Calculated properties

Q: What does OFR2 give for LaYFe2CSi2 in Cm (remark: doubtful: it includes the strain energy of another functional's geometry)?
A: The ΔE_mix vs. C2/m Y2Fe2CSi2 and C2/m La2Fe2CSi2 is 25.95 meV per atom.